the gas-phase dissociative ionization e⁻ + WHCl3 → WCl3⁺ + H + 2 e⁻
functional: PBE0-D3(BJ)//ωB97X-D3(BJ)
remark: not checked against measurements; a ground state's spin is unsure
thermochemical threshold at 0 K: 10.95 eV